First-principles data

HISS gives tellurium replacing oxygen in monoclinic HfO2 (oxygen site having 4 hafnium neighbours, mean distance 2.20 Å, excess of spin-up over spin-down worth 1 μB at charge +5 and 0 μB at charge +4, charge +5 relaxed to a metastable form) (remark: it has rearranged away from the named sites; one charge is never the lowest (negative U); an unsure charge correction) a mass-weighted structural difference ΔQ = (Σ m_i ΔR_i²)^½ between charge states +5 and +4 of 3.68 amu^½ Å and a maximum ionic displacement between the +5 and +4 charge states of 0.21 Å.
HSE06 gives the complex formed by magnesium replacing silicon and the nitrogen vacancy in beta-Si3N4 (on N bonded to 3 Si at 1.73 Å on average, magnetization 0 μB per cell at charge +1 and 1 μB per cell at charge 0) (remark: one charge is never the lowest (negative U)) a mass-weighted structural difference ΔQ = (Σ m_i ΔR_i²)^½ between charge states +1 and 0 of 3.92 amu^½ Å and a maximum ionic displacement between the +1 and 0 charge states of 0.49 Å.